crystal  functional  remark  formation energy (against CH4(g) and H2(g)) [eV]
adsorbed CHCCHCCCH on Ru(10-11)  RPBE//rev-vdW-DF2  the same calculation in rev-vdW-DF2 missed its lab check  7.46